hybrid DFT (HSE06) run on PbSi₄O₉ (C2) finished: avg. 1NN shell distance (Si site) = 1.684 Å